{"formula": "Y-doped polar orthorhombic ZrO₂ (Pca2₁) with Y on 6.25% of cation sites and charge-compensating vacancies on 1.56% of O sites", "case": "(001) film, εxx = εyy = +1%, single SQS cell (Zr₃₀Y₂O₆₃), lowest unconstrained switching pathway found, 32 f.u. switched", "xc": "HSE06 on r²SCAN+rVV10 geometries", "remark": "not checked against measurements", "barrier height for polarization switching [meV per formula unit]": 10.0}
{"formula": "Mg-doped polar orthorhombic Hf₀.₅Zr₀.₅O₂ (Pca2₁) with Mg on 3.12% of cation sites and charge-compensating vacancies on 1.56% of O sites", "case": "(001) film, +2% biaxial strain, Zr₁₆Hf₁₅MgO₆₃ SQS cell, homogeneous polarization switching with polar and spacer layers interchanged", "xc": "DFT-PBEsol", "remark": "not checked against measurements", "barrier height for polarization switching [meV per formula unit]": 15.7, "energy difference between the reversed and initial states at fixed dopant positions [meV per formula unit]": 11.4, "spontaneous polarization Ps (half the switched charge along c) [μC cm⁻²]": 43.4}
{"formula": "polar orthorhombic (Pca21) Hf0.5Zr0.5O2 with Gd on 6.25% of the cation sites and compensating vacancies on 1.56% of the O sites", "case": "(111) film at -1% biaxial strain, one quasi-random Hf15Zr15Gd2O63 cell, lowest unconstrained path found for polarization reversal in 32 formula units", "xc": "DFT-PBEsol", "remark": "not checked against measurements", "barrier height for polarization switching [meV per formula unit]": 40.0}
{"formula": "polar orthorhombic (Pca21) Hf₀.₅Zr₀.₅O₂ with Ti on 12.5% of the cation sites", "case": "no applied stress, one quasirandom Hf₁₄Zr₁₄Ti₄O₆₄ supercell, single-domain homogeneous reversal, Pbcm-mediated, O crossing from one side of the cation planes to the other", "xc": "DFT-PBEsol", "remark": "not checked against measurements", "barrier height for polarization switching [meV per formula unit]": 119.4, "energy difference between the reversed and initial states at fixed dopant positions [meV per formula unit]": 0.5, "spontaneous polarization Ps (half the switched charge along c) [μC cm⁻²]": 69.0}
{"formula": "wurtzite-structure AlN", "case": "(0001)-oriented film at -1% biaxial strain, lowest unconstrained polarization-switching path found for 48 formula units", "xc": "HSE06 on r²SCAN+rVV10 geometries", "remark": "not checked against measurements", "barrier height for polarization switching [meV per formula unit]": 98.3}
{"formula": "wurtzite ZnO with Sr on 16.7% of the cation sites", "case": "stress-free, one quasi-random Zn40Sr8O48 cell, lowest unconstrained path found for polarization reversal in 48 formula units", "xc": "r²SCAN+rVV10", "remark": "not checked against measurements", "barrier height for polarization switching [meV per formula unit]": 41.3}
{"formula": "wurtzite AlN with Dy on 16.7% of the cation sites", "case": "stress-free, one quasi-random Al40Dy8N48 cell, lowest unconstrained path found for polarization reversal in 48 formula units", "xc": "r²SCAN+rVV10", "remark": "not checked against measurements", "barrier height for polarization switching [meV per formula unit]": 65.9}
{"formula": "wurtzite Al₀.₆₇Sc₀.₃₃N with 16.7% B on the cation sublattice", "case": "(0001) film, εxx = εyy = 0%, single SQS cell (Al₂₄Sc₁₆B₈N₄₈), lowest unconstrained switching pathway found, 48 f.u. switched", "xc": "DFT-r2SCAN", "remark": "not checked against measurements", "barrier height for polarization switching [meV per formula unit]": 59.9}
{"formula": "Al-doped polar orthorhombic ZrO₂ (Pca2₁) with Al on 6.25% of cation sites and charge-compensating vacancies on 1.56% of O sites", "case": "biaxially strained (-3%) (001) film, single Zr₃₀Al₂O₆₃ SQS, coherent polarization reversal, O-crossing path through Pbcm (cation planes traversed)", "xc": "HSE06 on r²SCAN+rVV10 geometries", "remark": "not checked against measurements", "barrier height for polarization switching [meV per formula unit]": 122.7}
{"formula": "wurtzite Al0.67Sc0.33N with Y on 16.7% of the cation sites", "case": "stress-free, one quasi-random Al24Sc16Y8N48 cell, uniform polarization reversal through the layered hexagonal structure", "xc": "DFT (LDA)", "remark": "not checked against measurements", "barrier height for polarization switching [meV per formula unit]": 54.1, "energy difference between the reversed and initial states at fixed dopant positions [meV per formula unit]": 0.2}
{"formula": "wurtzite Ga₀.₇₅Sc₀.₂₅N with 4.17% B on the cation sublattice", "case": "zero stress, single Ga₃₄Sc₁₂B₂N₄₈ SQS, lowest-energy unconstrained switching path found, 48 f.u. reversed", "xc": "DFT-r2SCAN", "remark": "not checked against measurements", "barrier height for polarization switching [meV per formula unit]": 83.3}
{"formula": "ZrO₂ (polar orthorhombic, No. 29) doped with Ca and Mo on 3.12% and 3.12% of the cation sites respectively", "case": "no applied stress, one quasirandom Zr₃₀CaMoO₆₄ supercell, single-domain homogeneous reversal, Pbcm-mediated, O crossing from one side of the cation planes to the other", "xc": "DFT-r2SCAN", "remark": "not checked against measurements", "barrier height for polarization switching [meV per formula unit]": 140.1, "energy difference between the reversed and initial states at fixed dopant positions [meV per formula unit]": -0.3, "spontaneous polarization Ps (half the switched charge along c) [μC cm⁻²]": 71.2}
{"formula": "wurtzite Al₀.₇₅Sc₀.₂₅N with 8.33% B on the cation sublattice", "case": "zero stress, single Al₃₂Sc₁₂B₄N₄₈ SQS, homogeneous polarization switching via the nonpolar h-BN-like phase", "xc": "r²SCAN+rVV10", "remark": "not checked against measurements", "barrier height for polarization switching [meV per formula unit]": 165.3, "energy difference between the reversed and initial states at fixed dopant positions [meV per formula unit]": 10.3}
{"formula": "Hf₀.₅Zr₀.₅O₂, polar orthorhombic phase (Pca21)", "case": "(111) film, εxx = εyy = -2%, single SQS cell (Hf₁₆Zr₁₆O₆₄), lowest unconstrained switching pathway found, 32 f.u. switched", "xc": "r²SCAN+rVV10", "remark": "not checked against measurements", "barrier height for polarization switching [meV per formula unit]": 26.8}
{"formula": "wurtzite Ga0.75Sc0.25N with In on 12.5% of the cation sites", "case": "stress-free, one quasi-random Ga30Sc12In6N48 cell, uniform polarization reversal through the layered hexagonal structure", "xc": "r²SCAN+rVV10", "remark": "not checked against measurements", "barrier height for polarization switching [meV per formula unit]": 247.6, "energy difference between the reversed and initial states at fixed dopant positions [meV per formula unit]": 4.3, "spontaneous polarization Ps (half the switched charge along c) [μC cm⁻²]": 118.3}
{"formula": "Sr-doped polar orthorhombic HfO₂ (Pca2₁) with Sr on 3.12% of cation sites and charge-compensating vacancies on 1.56% of O sites", "case": "uniform switching through the tetragonal structure, (001) film, ε_biax = 0%, one quasirandom Hf₃₁SrO₆₃ cell", "xc": "DFT (LDA)", "remark": "not checked against measurements; the tetragonal structure is distorted", "barrier height for polarization switching [meV per formula unit]": 68.7, "energy difference between the reversed and initial states at fixed dopant positions [meV per formula unit]": 27.8, "spontaneous polarization Ps (half the switched charge along c) [μC cm⁻²]": 51.9}